Calculations on Bi6CuZr6S19Cl5 (Pmn21) with r2SCAN+rVV10 yield a volumetric mass density of 4.92 g/cm³, a decomposition energy (negative if stable) of 44 meV atom⁻¹ and a cohesive energy per atom of 4.46 eV atom⁻¹. With r2SCAN+rVV10, we obtain for orthorhombic Ba<sub>2</sub>AgC<sub>12</sub>Bi<sub>2</sub> (Pmma, #51) an atomic volume of 18 A^3/atom. With r2SCAN+rVV10, against HSE06's band edges, we obtain for P on S's site in LiMgCd2ZnAlS6 (P1) an acceptor level above the VBM of 1.23 eV, a min(E<sub>T</sub> − E<sub>V</sub>, E<sub>C</sub> − E<sub>T</sub>) for the deepest defect level of 1.23 eV, an acceptor-related photoluminescence band maximum ħω_max of 1.79 eV and a classical barrier for nonradiative carrier capture of 2.20 eV. With HSE06 (on a learned potential's structures, which DFT didn't relax again where its forces were small, with any size correction from that potential's own relaxations, and in HSE06's lattice), we obtain for bixbyite-type Al<sub>2</sub>O<sub>3</sub> (ion: Cu, by: interstitial, directions: 1) a copper interstitial migration energy along the most favorable pathway (HSE06) of 1.86 eV. With DFT (r2SCAN), we obtain for tetragonal In<sub>4</sub>ZnCdSe<sub>4</sub>S<sub>4</sub> (P-4, #81) a r2SCAN electronic dielectric constant of 6.16. With hybrid DFT (HSE06), we obtain for tetragonal AlMg<sub>2</sub>LiF<sub>8</sub> (P-42<sub>1</sub>m, #113) a calculated smallest direct band-gap energy E<sub>g</sub>,dir of 8.74 eV. Calculations on monoclinic Bi<sub>3</sub>LuO<sub>6</sub> (Cm, #8) (element: O, temperature: 1200, vacancies: 0) with PET-MAD corrected by r2SCAN+U, by classical dynamics yield a base-10 logarithm of the oxygen tracer diffusion coefficient (or its upper limit) in the pristine crystal at 1200 K from molecular dynamics using a DFT-corrected interatomic potential of -5.04 cm²/s, a log₁₀ O-ion conductivity (or upper bound) of the defect-free crystal at 1200 K from MD with a DFT-corrected potential of 0.35 S/cm and an O diffusion activation energy E<sub>a</sub> (pristine crystal, MD with a DFT-corrected MLIP) of 0.35 eV. With DFT (r2SCAN), we obtain for orthorhombic IrLaSe<sub>3</sub> (Pnma, #62) a volumetric mass density of 8.42 g/cm³, a decomposition energy (negative if stable) of 26 meV atom⁻¹ and a cohesive energy per atom of 5.06 eV atom⁻¹.